Simulation summary

Crystal	Space group	Theory	Enthalpy of formation [eV/atom]
Cu₂OsTi₈Te	Pmmm	HSE06+D3	-0.30
NbWCo2	P-3	r²SCAN	0.01
TaNb2C3	P63/mmc	r²SCAN	-0.66
Ga₂Ti₂N	P3̄m1	r²SCAN	-1.03
V₄N₅	I4/m	r²SCAN	-1.12
FeMnZr	Imma	r²SCAN	-0.13
xenotime YPO₄	-	r2SCAN+rVV10	-3.35
In₂TeSe₅	P3m1	r2SCAN+rVV10	-0.42